Calculated properties

| Crystal | Space group | Case | Functional | Remark | Classical e⁻ capture barrier (CCD curve crossing, q_initial = -1) [eV] |
|---|---|---|---|---|---|
| α-Al2O3 | R-3c | O vacancy defect adjacent to a Ge substitutional on Al, net spin 0 μB at charge -1 and 1 μB at charge -2 | DD-r2SCAN | a lower electronic state was found; one vibration describes it poorly; from an extrapolated curve; such barriers missed their lab check, and real ones can be far lower | 0.02 |